With r²SCAN molecular dynamics, we obtain for the recoil ejection of InBr from the surface of amorphous InGaZnO4 slab, bare before O was replaced by 2 Br at 3.4 per nm² (InBr given 8.879 eV along the outward surface normal as one unit, bound by 3 In-O and 2 In-Br bonds, In 1.86 Å beneath the top atom, 1.16 nm² cell, T = 0 K, one MD run, leaving fragment counted as the kicked atoms and any ligands that stayed on them, without those that detached) (remark: a learned potential made the glass) a local magnetic moment of the ejected fragment (atomic spheres) at 197.04 fs of 0.20 μ_B, a local magnetic moment of the ejected fragment (atomic spheres) at 248.04 fs of 0.35 μ_B, a local magnetic moment of the ejected fragment (atomic spheres) at 305.03 fs of 0.45 μ_B, a local magnetic moment of the ejected fragment (atomic spheres) at 377.03 fs of 0.47 μ_B and a local magnetic moment of the ejected fragment (atomic spheres) at 440.03 fs of 0.44 μ_B.